Simulation summary

We ran r2SCAN meta-GGA on Bi2CdGeO6 (Pbcn) and found that its mean Bader charge (Bi) is 1.94 e, its mean Bader charge (Cd) is 1.34 e, its mean Bader charge (Ge) is 2.44 e and its mean Bader charge (O) is -1.28 e.
When Sn$_{4}$Sb$_{3}$ (No. 166) is calculated with r²SCAN+rVV10, the volume is 29.0 Å³ per atom.
When Ti$_{2}$Rh$_{2}$Au (No. 127) is calculated with r2SCAN meta-GGA, the interband ε2 (3 eV) is 20 and the interband ε2 (5 eV) is 12.
When CdGa2TeSe3 (P1) is calculated with r²SCAN+rVV10, the calculated least direct gap with spin-orbit coupling is 1.62 eV.